LDA gives a Si atom occupying a Sb lattice site (Si_Sb) (8-fold site) in RbSb in P21/c (1 in 16) (remark: doubtful: it includes the strain energy of another functional's geometry) an energy of substitution of 1.47 eV.
HSE06 gives a Li atom occupying an Au lattice site (Li_Au) in NbAu2 in Cmcm (1 in 24) an energy of substitution of 0.28 eV.
PBEsol gives Si substituting for Cu in T′-La2CuO4 in I4/mmm (1 in 5) an energy of substitution of -4.09 eV.
r2SCAN predicts that a Pd atom occupying a Pt lattice site (Pd_Pt) in Ca2Pt3Sn in R-3m (1 in 12) (remark: doubtful: it includes the strain energy of another functional's geometry) has an energy of substitution of 0.32 eV.
PBEsol gives a Ti atom occupying a Ge lattice site (Ti_Ge) in Hf3Ge2 in P4/mbm (1 in 12) an energy of substitution of 2.70 eV.
r2SCAN gives a Cs atom occupying a Ba lattice site (Cs_Ba) in BaAgBi in P63/mmc (1 in 8) an energy of substitution of 1.88 eV.
r2SCAN predicts that a Li atom occupying an Ag lattice site (Li_Ag) (site 3 of 3) in Ca2Ag4ZnAl3 in P-4m2 (1 in 16) (remark: doubtful: the cells may differ in a second way, such as a distortion that only some of them made, so their differences needn't come from the stated change) has an energy of substitution of 0.53 eV.
AM05 predicts that a S atom occupying an O lattice site (S_O) (6-fold site) in Cs2CaCd2O4 in C2/m (1 in 12) (remark: doubtful: it includes the strain energy of another functional's geometry) has an energy of substitution of 1.29 eV.
WC predicts that a Pb atom occupying a Sn lattice site (Pb_Sn) in SnGe2Si9 in Cm (1 in 4) (remark: doubtful: it includes the strain energy of another functional's geometry) has an energy of substitution of 0.81 eV.
r2SCAN+D3(BJ)-ATM gives a Ta atom occupying a Ti lattice site (Ta_Ti) in CaTiGeO5 in C2/c (1 in 4) (remark: doubtful: it includes the strain energy of another functional's geometry) an energy of substitution of 1.21 eV.
PBEsol predicts that a W atom occupying a Nb lattice site (W_Nb) in Cu3Au-type NbIr3 (1 in 8) has an energy of substitution of 1.21 eV.
vdW-DF2 predicts that a Sn atom occupying a Si lattice site (Sn_Si) (next to 4 Hf and 4 Si) in HfSi2 in C2/c (1 in 20) (remark: doubtful: it includes the strain energy of another functional's geometry) has an energy of substitution of 0.97 eV.
PBEsol gives a Sb atom occupying a Bi lattice site (Sb_Bi) in Zr6FeBi2 in P31m (1 in 6) an energy of substitution of -0.89 eV.
PET-MAD-S 1.6+D3(BJ) (machine-learned potential) gives a S atom occupying a N lattice site (S_N) (next to 1 Al, 3 Sc and 2 Y) in YSc4AlN6 in Cm (1 in 12) an energy of substitution of 1.30 eV.
HSE06 predicts that a W atom occupying an In lattice site (W_In) in AgInSe2 in R-3m (1 in 7) (remark: doubtful: it includes the strain energy of another functional's geometry) has an energy of substitution of 2.50 eV.
r2SCAN predicts that a Mo atom occupying a Ta lattice site (Mo_Ta) in TiTa2W3 in P4/mmm (1 in 8) has an energy of substitution of -0.11 eV.
rMS-RPBEl predicts that W substituting for Zr in Hf3ZrRh2 in P4mm (1 in 4) (remark: doubtful: it includes the strain energy of another functional's geometry) has an energy of substitution of 1.15 eV.
GAM gives a Cd atom occupying a Ga lattice site (Cd_Ga) (6-fold site) in Ga2GeO5 in Pnnm (1 in 8) an energy of substitution of 3.78 eV.
r2SCAN-L gives a Mo atom occupying a Zr lattice site (Mo_Zr) in ZrRu3C in Pm-3m (1 in 8) (remark: doubtful: it includes the strain energy of another functional's geometry) an energy of substitution of 2.86 eV.
LDA gives Te substituting for Se (next to 2 Cd and 2 Zn) in CdZn3Se4 in Amm2 (1 in 16) (remark: doubtful: it includes the strain energy of another functional's geometry) an energy of substitution of 0.76 eV.
optB86b-vdW gives O substituting for N in BaCo2N2 in I4/mcm (1 in 12) (remark: doubtful: it includes the strain energy of another functional's geometry) an energy of substitution of -1.37 eV.
r2SCAN+rVV10 predicts that a Fe atom occupying a Rh lattice site (Fe_Rh) in Mg4RhCu3 in P4/mmm (1 in 4) has an energy of substitution of 2.03 eV.
LDA gives a Ti atom occupying a Zr lattice site (Ti_Zr) (site 1 of 2) in Zr3Ir2NiZnAl2 in Cm (1 in 9) (remark: doubtful: it includes the strain energy of another functional's geometry) an energy of substitution of 0.39 eV.
r2SCAN+rVV10 gives a Co atom occupying a Mn lattice site (Co_Mn) in MnPS3 in C2/m (1 in 6) an energy of substitution of 1.54 eV.
LDA gives an Y atom occupying a Sc lattice site (Y_Sc) in Sc2S2Se in Immm (1 in 18) (remark: doubtful: it includes the strain energy of another functional's geometry) an energy of substitution of -0.14 eV.
r2SCAN predicts that Ge substituting for Al in CaAlB3O7 in Cmme (1 in 4) has an energy of substitution of 6.75 eV.
optPBE-vdW gives Te substituting for I (site 1 of 2) in H2I3 in Fdd2 (1 in 18) (remark: doubtful: it includes the strain energy of another functional's geometry) an energy of substitution of -0.47 eV.
r2SCAN+SOC gives a Mo atom occupying a Ti lattice site (Mo_Ti) in Ti2GaC MAX phase in P63/mmc (1 in 16) an energy of substitution of 0.84 eV.
HSE06 gives an Ag atom occupying a Mg lattice site (Ag_Mg) in Li2CaMgCl6 in R3 (1 in 4) (remark: doubtful: it includes the strain energy of another functional's geometry) an energy of substitution of 5.38 eV.
LDA gives a Mo atom occupying a Mn lattice site (Mo_Mn) in TiMnCoSn in F-43m (1 in 8) (remark: doubtful: it includes the strain energy of another functional's geometry) an energy of substitution of 1.01 eV.
PBEsol predicts that In substituting for Lu in LiLuC2O6 in R-3 (1 in 4) has an energy of substitution of 5.09 eV.
WC gives a Sc atom occupying a Ti lattice site (Sc_Ti) (site 2 of 2) in Ca3LaTi4O12 in Pm (1 in 8) (remark: doubtful: it includes the strain energy of another functional's geometry) an energy of substitution of -0.90 eV.